[r2SCAN+rVV10 on rescaled rev-vdW-DF2 geometries] Si-terminated (021) surface of C49-TiSi₂ containing one Pt-on-Ti point defect at a depth of 1.3 Å, axes a < c < b, Pt relaxes off the site (remark: the same calculation in rev-vdW-DF2 missed its lab check on pure metals; the real surface would probably be partly covered by its own adatoms): E_f(Pt_Ti) with respect to solid Pt and Ti = 1.26 eV, energy of the impurity at this site relative to the same kind of site 4.5 Å deep (negative means more stable here) = -1.32 eV
[ωB97M-V//ωB97X-D3(BJ)] the gas-phase dissociative electron attachment e⁻ + CaH → Ca + H⁻ (remark: not checked against measurements): thermochemical threshold at 0 K = 0.91 eV
[optB88-vdW on rev-vdW-DF2 geometries] β-Si3N4(0001) with 6.0 OH and 6.0 NH per nm², ordered monolayer of the silanetriol C11H26O4Si (O-H* + R-Si(OH)3 → O-Si(OH)2R* + H2O, R = 11-hydroxyundecyl) (remark: not checked against measurements; the silanes aren't cross-linked; a small difference, which magnifies errors): differential reaction energy per molecule from 2.00 to 4.00 molecules/nm² (negative = favorable) = -1.2 eV
[r2SCAN on r2SCAN+rVV10 geometries] hydroxylated monoclinic ZrO2(-111), with 4.5 bridging OH per nm², surface Zr atom (bonded to 6 O, and to Cl of the adsorbate; 1.5 Å below the adsorbate-free surface's top heavy atom; one of 2 alike) beside the adsorbed product of the step O-H* + HfCl4 → O-HfCl3* + HCl, coverage 0.75 per nm² (remark: the product may have lower forms): ground-state Bader charge of Zr = 2.65 e, atoms-in-molecules (AIM) charge on Zr with the core vacancy present and its charge counted = 2.69 e, spread of initial-state Zr 3d5/2 binding-energy shifts over like sites (maximum minus minimum) = 0.27 eV
[ωB97M-V//ωB97X-D3(BJ)] gas-phase dissociation Ni(NMe2)2⁻ → Ni(NMe2)⁻ + NMe2 (remark: not checked against measurements; a ground state's spin is unsure): ΔE_diss(0 K) = 3.40 eV
[r2SCAN+rVV10//rev-vdW-DF2] surface reaction Ru(CH₂CHCHCH₂)(CO)₃* + O* ⟶ Ru(CH₂CHCHCH₂)(CO)₂* + CO₂* on the Ru(0001) slab (remark: this method puts whole depositions too far uphill): ΔE_rxn (species adsorbed separately) = 1.64 eV
[RPBE] Ti_5 cluster on the clean TiN(100) surface, lowest total energy among the structures sampled, no cluster-surface reaction (remark: the same calculation in r2SCAN+rVV10 missed its lab check): Eb/n relative to isolated adatoms (positive = attractive) = 1.29 eV, energy per atom above the bulk-metal reference = 1.06 eV, average energy per atom needed to remove all atoms of the cluster from the surface to vacuum as free atoms = 3.75 eV, E_3 + E_2 − EN (adsorbed clusters, N the total number of atoms) = 2.22 eV
[r2SCAN+rVV10] Au adatom on freestanding monolayer 1T-PtSe₂ (remark: such values missed their lab check): donor level (0/+1) above Ev = 0.40 eV, donor level (0/+1) below Ec = 1.17 eV, absolute (+1/0) transition level (vacuum level = 0) = -5.55 eV
[r2SCAN meta-GGA] non-crystalline InGaZnO₄, In atom (bonded to 5 O; 2.63 Å from the defect) at an O vacancy holding two H (charge 0; as one H on metal and a hydroxyl; the missing O was bonded to 3 In; nearest metals In at 2.0 Å, In at 2.1 Å, In at 2.3 Å, Zn at 3.0 Å and Zn at 3.2 Å) (remark: not checked against measurements; a learned potential made the glass; it may ionize in a larger cell; includes a lasting rearrangement of the glass; with the core hole its sign may differ): initial-state ΔBE(In 1s) vs. the In mean in the defect-free film = 0.36 eV, initial-state indium 1s core-electron binding energy minus that of the same atom without the defect = 0.10 eV
[RPBE + Boltzmann transport] tetragonal CaRh₂Ge₂ (I4/mmm, No. 139) (remark: the same calculation in r2SCAN missed its lab check): λa at 295 K, electron mean free path from (ρλ)_a/ρph,a = 11.6 nm, phonon-limited electron mean free path at 295 K along the c axis, calculated as ρλ divided by the phonon-limited resistivity = 14.3 nm, electron mean free path along [100], weighted by contribution to the current, at 295 K = 12.5 nm, λe along c (current-weighted, T = 295 K) = 14.6 nm
[CCSD(T)//PBE0-D3(BJ)] gas-phase reaction MgCp(SiH3) → MgCp + SiH3 (remark: not checked against measurements): bond strength as the dissociation enthalpy at T = 298 K = 257.3 kJ mol⁻¹
[r2SCAN meta-GGA] non-crystalline Ga₂O₃, Ga atom (bonded to 4 O; 3.89 Å from the defect) at an O vacancy holding one H (charge +1; as H on metal; the missing O was bonded to 3 Ga; nearest metals Ga at 1.9 Å, Ga at 2.2 Å, Ga at 2.3 Å, Ga at 3.3 Å and Ga at 3.7 Å) (remark: not checked against measurements; a learned potential made the glass; without the cell's charged background, about 0.2 eV higher per unit of positive charge; with the core hole its sign may differ): initial-state ΔBE(Ga 1s) vs. the Ga mean in the defect-free film = -0.04 eV, initial-state gallium 1s core-electron binding energy minus that of the same atom without the defect = 0.06 eV